{"formula": "ordered WS1.75Se0.25", "sg": "P3m1", "case": "+2.4% biaxial strain in the (0001) plane, other dimensions held", "xc": "PBE+D3(BJ)", "mean distance to the nearest neighbour [Å]": 2.436, "shortest distance from W to its first shell of neighbours [Å]": 2.420, "longest distance from W to its first shell of neighbours [Å]": 2.535}
{"formula": "WVO5", "sg": "I4mm", "case": "on the lattice of ZrWO5", "xc": "DFT (PBEsol)", "mean distance to the nearest neighbour [Å]": 1.912, "mean distance from the V site to its 5 nearest neighbours [Å]": 1.957}
{"formula": "Ca2PH", "sg": "P3m1", "case": "on the lattice of Sr2PH", "xc": "DFT (PBEsol)", "mean distance to the nearest neighbour [Å]": 2.664, "mean distance from the Ca site to its first shell of neighbours [Å]": 2.896}
{"formula": "Cs2TlAuBr6", "sg": "Fm-3m", "case": "on the lattice of Cs2TlBiBr6", "xc": "DFT (PBE)", "mean distance to the nearest neighbour [Å]": 3.112, "mean distance from the Au site to its 6 nearest neighbours [Å]": 2.751}